With transition-state theory on PBE0-D3(BJ), we obtain for the gas-phase reaction Sn(OEt)4 → Sn(OH)(OEt)3 + C2H4 (remark: not checked against measurements) a log10 k∞ (s⁻¹) at 200 °C of -13.5, a log10 k∞ (s⁻¹) at 300 °C of -8.6 and a log10 k∞ (s⁻¹) at 400 °C of -5.2.